WAlO2Cl4 (C2/m)
functional: r2SCAN+U+rVV10
G: 33 GPa
Young's modulus (Y): 80 GPa

orthorhombic-II ZrO2
functional: r²SCAN
G: 99 GPa
Young's modulus (Y): 261 GPa
observed: ZrO2 (monoclinic, P21/c): shear modulus 97 GPa (polycrystal, extrapolated to zero porosity); ZrO2 (phase not stated): Young's modulus 190 GPa (298 K)

UFe2O6 (P-31m)
functional: r²SCAN
G: 75 GPa
Young's modulus (Y): 200 GPa

Li2Co(PO4)F (Pnma)
functional: r2SCAN+U
G: 51 GPa
Young's modulus (Y): 130 GPa